Computed values

Q: What does HSE06 under pressure (with r2SCAN's cells and pressures) give for C₂FeN₂Sr₂ (space group No. 72)?
A: The least direct HSE06 gap's slope with the logarithm of the volume is -1.03 eV.

Q: What does HSE06 under pressure (with r2SCAN's cells and pressures) give for Ca3BN3 (space group P4/mmm)?
A: The least direct HSE06 gap's slope with the logarithm of the volume is -0.16 eV.